Simulation summary

compound & symmetry & lab value & method & remark & result \\
\hline
Cd$_{3}$PdCa$_{4}$ & P4/mmm & - & r2SCAN & - & density 4.81 g/cm³; energy above competing phases 28 meV/atom; cohesive energy 2.39 eV/atom; states at Fermi level 0.57 per eV per atom \\
NbCu$_{2}$KSe$_{4}$ & Ama2 & - & r2SCAN, of the electrons alone, at long wavelengths & - & birefringence 0.219; refractive index 2.437 \\
PbNb2O6 & P-31m & PbNb2O6 (phase not stated): density 6.6 g/cm³ (298 K) & HSE06 & - & calculated least direct gap 3.81 eV; density 6.22 g/cm³; energy above competing phases 9 meV/atom \\
Mg$_{2}$Hg$_{3}$As$_{2}$O$_{8}$ & P-1 & - & r2SCAN+rVV10 & - & volume 14.4 Å³/atom \\
Sn$_{2}$SiF$_{8}$ & C2 & - & r2SCAN+rVV10 & - & volume 13.6 Å³/atom \\
ZnCdOF$_{2}$ & R3m & - & rev-vdW-DF2 & - & density 5.50 g/cm³; energy above competing phases 163 meV/atom \\
RbIF$_{2}$ & C2/m & - & LDA & - & magnetic moment 0.00 μB/atom \\
Pd$_{2}$LiH & I4/mmm & - & phonons alone in r2SCAN, at 300 K & - & mean free path of electrons at 300 K in r2SCAN 25.7 nm \\
La$_{2}$PbSe$_{4}$ & I-42d & - & a calculation of effective masses (r2SCAN on HSE06's structure, without spin-orbit coupling) & - & distance from the holes' edge to the other spin's 0.00 eV; mean mass of the heavier carrier in r2SCAN 1.60 mₑ \\
PdK$_{2}$Se$_{2}$ & Immm & - & r2SCAN & - & calculated Kane energy of the transition across the least direct gap 0.01 eV \\
CsHoCdTe3 & Cmcm & - & r2SCAN & 4f moments left out & magnetic moment 0.00 μB/atom \\
Ba$_{2}$PN$_{3}$ & Cmcm & - & r2SCAN & - & static dielectric constant 17.9 \\
ZrNiSr$_{2}$O$_{6}$ & R-3 & - & r2SCAN, of the electrons alone, at long wavelengths & - & refractive index 2.660; birefringence 0.002 \\
Bi$_{3}$O$_{4}$Cl & P4/mmm & - & r2SCAN+rVV10 & - & formation energy -1.42 eV/atom \\
Cr$_{2}$GaKO$_{8}$ & C2/m & - & r2SCAN+rVV10 & - & formation energy -1.99 eV/atom \\
cubic BaSnO3 & Pm-3m & - & r2SCAN+rVV10 & - & magnetic moment 0.00 μB/atom \\